Computed values

Compound, Space group, Case, Functional, Remark, Result
reaction Ru(MeCp)* + H* → Ru* + MeCpH* on Ru(0001), -, MeCpH: 1-methylcyclopentadiene, rev-vdW-DF2, this method puts whole depositions too far uphill, reaction energy at infinite separation of the adsorbed species 0.70 eV
NbRuP, Pnma, "r2SCAN structure, axes b < a < c", r2SCAN + SOC, -, ballistic conductance per unit area across the (111) plane 0.195 ×10¹⁵ S/m²
an adatom of W on free-standing monolayer 2H-WS2, -, -, r2SCAN+rVV10, the same atoms are lower as another defect; not checked against measurements, binding energy of the free neutral atom to the sheet (positive if bound) 1.71 eV
gas-phase reaction Sn(NHtBu)4 → Sn(NH2)(NHtBu)3 + Me2C=CH2, -, -, r2SCAN-D4//PBE0-D3(BJ), not checked against measurements, Δ‡H at 298 K (one step) 252.8 kJ mol⁻¹
clean (100) surface of TiN, -, "reaction Mo(cht)(CO)3 → C10H7MoO3* + H* (by C-H scission, on the surface's metal atoms; Mo(cht)(CO)3 = tricarbonyl(cycloheptatriene)molybdenum) at a full inhibitor layer of acetic acid (bound by AcOH → C2H3O2* + ½ H2; 5.6 per nm²), less one molecule per cell,, surface cell area 1.78 nm², p = 10 Pa", transition-state theory on rev-vdW-DF2//r2SCAN+rVV10, not checked against measurements; with estimated vibrations, "Arrhenius activation energy of the reaction from the adsorbed state at 250 °C 2.45 eV; log10 of the first-order rate constant for reaction of the adsorbed species, in s⁻¹, at 250 °C -10.5; log10 of the back-reaction rate constant in s⁻¹ at 250 °C 12.1; log10 of the reaction probability per impingement at T = 250 °C -22.3"
"tricarbonyl(1,3-cyclohexadiene)ruthenium adsorbed on amorphous SiO2 with 2.1 OSiMe3 and 2.1 OH per nm²", -, "coverage 0.69 × 10¹⁴ cm⁻², molecular state", r2SCAN+rVV10, "not checked against measurements; one small patch, and a learned potential made the glass; the surface is metastable, as it has a lower form", "electronic adsorption energy ΔE_ads, exothermic negative -0.79 eV"
"amorphous MoO3 with an OH density of 4.1 nm⁻², as a model of native Mo oxide", -, "reaction O-H* + MoCl5 → O-MoCl4* + HCl at a full inhibitor layer of aniline (bound by aniline + OH* → C6H6N* + H2O; 2.7 per nm²), surface cell area 1.46 nm², p = 10 Pa", transition-state theory on HSE06-D3(BJ)//r2SCAN+rVV10, "not checked against measurements; a higher saddle may lie on the way; a structure isn't fully relaxed; from a constrained structure, not a true saddle; one patch of a glass that a learned potential made; with estimated vibrations", "base-10 logarithm of the per-site net rate in s⁻¹ at 250 °C, assuming no competing reactions 3.5; base-10 logarithm of the per-site net rate in s⁻¹ at 400 °C, assuming no competing reactions 2.7; base-10 logarithm of the per-site net rate in s⁻¹ at 550 °C, assuming no competing reactions 2.2"
gaseous SiF(OH)2, -, name: fluorodihydroxosilicon, PBE0-D3(BJ)//ωB97X-D3(BJ), not checked against measurements, ionisation energy (vertical) 9.04 eV; AIE 7.54 eV; EA_v 0.83 eV; adiabatic EA 1.52 eV; anion VDE 2.48 eV
amorphous phase of InGaZnO4 (3 K/ps quench), -, "O atom (bonded to 3 In and 1 Ga; 3.81 Å from the defect) at an O vacancy holding one H (charge -1; as H on metal; the missing O was bonded to 3 In; nearest metals In at 1.6 Å, In at 2.1 Å, In at 2.2 Å, Ga at 2.9 Å and Ga at 3.5 Å)", r²SCAN, "not checked against measurements; a learned potential made the glass; metals trap two of the electrons, and in HSE06 such forms are almost never as stable as charge +1; without the cell's charged background, about 0.2 eV higher per unit of positive charge; with the core hole its sign may differ", initial-state oxygen 1s core-electron binding energy minus its mean value in the film without defects -0.26 eV; initial-state O 1s core-level shift (CLS) from the same atom's binding energy in the pristine structure -0.25 eV
gaseous Mo(acac)2(OH)2, -, acac: acetylacetonate, ωB97X-V, -, molecular dipole moment 3.67 D
YNiGa2, Cmcm, "r2SCAN structure, axes a < c < b", HSE06 + Boltzmann transport with a constant mean free path, the same calculation in r2SCAN missed its lab check; so anisotropic that a polycrystal's value can lie far from the mean, "ordinary Hall coefficient R0 at 295 K in a weak field parallel to a (negative for electron-like carriers) 1.40 ×10⁻¹⁰ m³/C; ordinary low-field Hall coefficient RH for B ∥ b at 295 K (negative for electrons) 5.00 ×10⁻¹⁰ m³/C; ordinary Hall coefficient R0 in the low-field limit (T = 295 K, H ∥ c, negative for electrons) 2.57 ×10⁻¹⁰ m³/C; low-field ordinary Hall constant at 295 K, averaged over field directions (positive if hole-like) 2.99 ×10⁻¹⁰ m³/C"
reaction Ta(N(CH3)2)* → Ta* + N(CH3)2* on N-terminated ε-TaN(10-11), -, -, rev-vdW-DF2, -, "length of the breaking Ta-N bond in the transition state 3.00 angstrom; magnitude of the imaginary vibrational wavenumber at the saddle point, slab kept rigid 102 cm⁻¹; net Bader charge of the adsorbate at the transition state 0.42 e; ZPVE correction to the forward barrier height -0.01 eV"
gaseous GeMe2(vinyl), -, name: dimethyl(vinyl)germanium, CCSD(T)//ωB97X-D3(BJ), not checked against measurements, ionisation energy (vertical) 7.16 eV; AIE 6.26 eV; EA_v 0.72 eV; adiabatic EA 1.38 eV; anion VDE 1.91 eV
Mn_Ti at the coherent C54-TiSi2(001)/O-terminated SiO2(0001) (α-quartz) interface, -, "one solute per 0.59 nm² of interface, 1:1 surface-cell match, rotation angle 0.1°, SiO2 under -2.9% and -3.4% in-plane strain, a shortest, c longest", r²SCAN, "not checked against measurements; an idealized interface, with no sites tried inside the SiO2", impurity segregation energy at the most favourable site with respect to a substitutional lattice site in bulk TiSi2 (negative = exothermic) -0.46 eV
"freestanding (001)-oriented Hf0.5Zr0.5O2 thin film 3 cation layers thick, cut from the ferroelectric orthorhombic Pca2_1 phase", -, "c as the polar axis, Hf layers alternating with Zr layers, 26 Å² surface cell with 2 H2O added to each side and 1 H⁺ removed from the positive side and placed on the negative side", HSE06 on r2SCAN+rVV10 geometries, not checked against measurements, "γ_surf (mean of both faces, relative to the crystal and free H2O at 0 K) -0.1 J/m2; ΔE vs. bulk m-phase (P21/c) and free H2O at 0 K 9.6 meV per cation; polymorph energy of the bulk from which the slab was cut, measured from the monoclinic (P21/c) bulk 67.1 meV per cation; reaction energy ΔE_rxn for H2O uptake (per cell, bare-film reference, negative if downhill) -7.460 eV"
AlCu, C2/m, "migration of a lattice Al atom into a neighboring V_Al site, monoclinic cell, β = 125°, initial site 2d (Al), final site 4i (Al, nearest-neighbor distance 2.50 Å, to Cu), separation 2.88 Å, jump vector (-0.12, 0, -0.5) in units of the lattice vectors", RPBE, not checked against measurements, forward hop barrier 0.09 eV; reverse barrier height Eb(reverse) 0.62 eV
Ge3Ti5, P6_3/mcm, DFT-r2SCAN optimised crystal structure, PBEsol + Boltzmann transport with a constant mean free path, the same calculation in r2SCAN missed its lab check, effective carrier density derived from the magnitude of the averaged Hall coefficient at 295 K 12.1 ×10²² cm⁻³; Hall mobility at 295 K normalized to a 1 nm mean free path 0.223 cm2/V·s
pseudomorphic Fe/Pd(111), -, -, rev-vdW-DF2, the same calculation in r2SCAN+rVV10 missed its lab check on wetting, "energy change per atom on transferring metal from its unstrained bulk to monolayer 1 (negative when it wets) 0.39 eV; Δγ = (EML/sub − E_sub − N E_bulk)/A 0.94 J/m2; monolayer binding energy per adatom, relative to atoms in vacuum, for the first ML (> 0 if bound) 4.64 eV; energy per atom for the first ML to go subsurface, under the outermost substrate layer -0.71 eV"
gas-phase reaction SnMe3(acac) → SnMe3 + acac, -, acac: acetylacetonato, a collision-limit estimate on ωB97M-V//PBE0-D3(BJ), not checked against measurements, upper bound on log10(k∞/s⁻¹) at 200 °C -15.3; upper bound on log10(k∞/s⁻¹) at 300 °C -9.2; upper bound on log10(k∞/s⁻¹) at 400 °C -4.9
NNb, P-6m2, "vacancy-assisted Co migration, Nb-site substitutional–vacancy pair, vacancy also on the Nb site", optB86b-vdW on r2SCAN geometries, -, local magnetic moment on Co in the most stable configuration 0.0 μB
amorphous indium gallium oxide with an atomic In:Ga ratio of 3:1, -, "O atom (bonded to 3 In; 3.78 Å from the defect) at interstitial H (charge +1; as a hydroxyl; nearest metals In at 2.6 Å, In at 2.6 Å, Ga at 2.8 Å, In at 2.8 Å and In at 3.2 Å)", LAK on r2SCAN geometries, such values missed their lab check; a learned potential made the glass; includes a lasting rearrangement of the glass, ¹⁷O quadrupolar coupling constant C_Q -3.46 MHz
interstitial H atom near the interface of a HfO2 layer on Si(001), -, "2.2 Å into the amorphous HfO2 from interface 1, the upper (001) face of Si against HfO2, bonded to 1 O at charge +1, bonded to 1 Hf + 1 Si at charge -1", HISS, one site in one model; shallow levels aren't counted, stable charge state throughout the Si band gap 1 e
calcium-doped wurtzite ZnO (8.33% of cation sites), -, "(0001)-oriented film at -1% biaxial strain, single Zn44Ca4O48 special quasirandom structure", r²SCAN, not checked against measurements, kt² 8.4 %
"N2 on Si(100)-(2×1) where every dimer carries one OH on one atom and one H on the other, the OH always on the same side of the row", -, "coverage 0.85 × 10¹⁴ cm⁻², molecular state", rev-vdW-DF2//r2SCAN+rVV10, not checked against measurements, "electronic adsorption energy ΔE_ads, exothermic negative -0.13 eV"
"polar o-ZrO2 (Pca2_1) with a cation sublattice that is 12.5% Mo and 6.25% vacant, the vacancies compensating the Mo", -, "stress-free cell, one SQS of composition Zr26Mo4O64, uniform +P to -P reversal, polar ↔ spacer layers", r2SCAN+rVV10, the band's highest image may be no saddle, transition-state cell volume normalised by the number of cation sites 35.36 Å³; calculated band gap (at the transition state) 2.7 eV
isolated neutral I–Hg atom pair, -, "state: lowest found, energy reference: free atoms", scalar-relativistic LDA, not checked against measurements, E_int at R = 0.9 Å 564.1 eV; E_int at R = 1 Å 357.0 eV; E_int at R = 1.1 Å 227.3 eV; E_int at R = 1.2 Å 146.0 eV; E_int at R = 1.3 Å 94.60 eV; E_int at R = 1.4 Å 61.70 eV
initially bare (-111) surface of monoclinic HfO2 with sulfur replacing 6.9 oxygen atoms per square nanometer, -, "reaction O(surface) + H2S(g) → S(surface) + H2O(g), 1.31 nm^2 surface supercell", (RPA+rSE)@PBEsol//r2SCAN+rVV10, "not checked against measurements; a rebuilt layer, which a real surface needn't reach; rSE may overbind here", average reaction energy from zero to this coverage 0.47 eV
polar orthorhombic (Pca21) ZrO2, -, "(001) film at +3% biaxial strain, uniform polarization reversal with the polar and spacer layers swapping roles", LDA, not checked against measurements, "polarisation switching barrier 20.9 meV per formula unit; ½ΔP on switching, c-axis component 46.2 μC/cm²"
gas-phase DEA reaction FeF(CO)4 + e⁻ → Fe(CO)4 + F⁻, -, -, PBE0-D3(BJ)//ωB97X-D3(BJ), not checked against measurements; a ground state's spin is unsure, thermochemical threshold at 0 K 0.43 eV
elementary step COOH* + * → CO2* + H* on tetragonal MoSi2(112) with Si termination, -, -, r2SCAN+rVV10//rev-vdW-DF2, not checked against measurements, reaction energy at infinite separation of the adsorbed species -0.83 eV
surface reaction SiIN(C(CH3)(NCH(CH3)2))(CH(CH3)2)(ads) → iPr-amd(ads) + SiI(ads) on NiSi2(111) with Si termination, -, "iPr-amd: N,N'-diisopropylacetamidinate", rev-vdW-DF2, "this method missed its lab check; the surface itself rearranges; a lower path, on which other bonds change too, may exist", "forward barrier Ea,fwd, referenced to the adsorbed reactant 0.98 eV"
atomic F adsorbed on Al-terminated γ-TiAl(110), -, cell cross-section 1.37 nm^2, rev-vdW-DF2, "the surface itself rearranges; at best metastable in rev-vdW-DF2; lies above a mixture of thinner and denser layers in rev-vdW-DF2; may be far too high, as forms that rebuild the surface were set aside", work function for an areal density of 21.2 adsorbates per nm² 4.98 eV; mean Bader charge per adsorbate at 21.2 per nm² -0.90 e